DFT results

Within DFT (LDA), LaYSi₂O₇ (No. 5) is found to have a computed energy gap of 4.58 eV. Within mBEEF, Ni₂In₃ (No. 164) is found to have an average DOS within approximately ±0.4 eV of the Fermi level of 0.328 states/eV per atom. Neutral Cu at an interstitial site in RbCrSe₂ (No. 160) (simulation box of 28 atoms) was studied in DFT (LDA), where its total spin moment ms of the cell equals 22 μ_B and its maximum spin magnetic moment on a single atom equals 3.321 μ_B. Within DFT (r2SCAN), HoFe3C2 (P6/mmm) is found to have a net magnetic moment μ of 1.13 μB per atom. Within HLE17, a 2D form of YZnPS is found to have an electron affinity χ of 6.03 eV. Neutral antisite Sc on the Pd sublattice (next to 3 Mg, 6 Pd, 4 Sc and 1 Sn) in MgSc₂Pd₄Sn (No. 166) (simulation box of 32 atoms) was studied in DFT (r2SCAN), where its average DOS within approximately ±0.4 eV of the Fermi level equals 0.485 states/eV per atom. A (100)-oriented surface of CsCuF₃ (No. 140) (6.5-Å-thick slab) was studied in DFT (r2SCAN) (remark: doubtful), where its average DOS within approximately ±0.2 eV of the Fermi level equals 0.224 states/eV per atom. CaNi4Sb2 (P42/mnm) was studied in DFT-PBEsol, where its average DOS within approximately ±0.4 eV of the Fermi level equals 0.856 states/eV per atom, its Hill-averaged shear modulus GH equals 44.99 GPa, its VRH Young's modulus equals 119.9 GPa, its elastic stiffness constant C11 equals 139.9 GPa, its elastic stiffness constant C12 equals 90.35 GPa and its elastic stiffness constant C13 equals 111.0 GPa.